DFT results

alpha-germanium, F–Sn defect pair (F_{i}–Sn_{Ge}), at the measured lattice, charge +1, atom: Ge with 1 F at 1.88 Å and 3 Ge at 2.42 to 2.43 Å, 1.9 Å from the defect by HSE06 ΔSCF on r2SCAN geometries (remark: such values missed their lab check; one k-point can split like atoms by about 0.3 eV) => core-level Ge 2p binding-energy shift (relative to the perfect crystal) 0.97 eV
Si0.5Ge0.5(100)-(2×1) with its dimer atoms each bearing one F, etch step (*Si)GeF3 + F(g) → *Si• + GeF4(g) (F• breaking the last Ge-Si back bond, from the Ge side; once the site has reacted with 2 F2), at a site where one Ge atom starts bonded to F at 1.70, F at 1.75, F at 1.75, F at 2.28, Si at 2.37 Å, 1.22 nm² cell by HSE06-D3(BJ)//r2SCAN+rVV10 (remark: not checked against measurements; one random arrangement of the alloy) => reaction energy (from the separated reactants to the separated products) -2.64 eV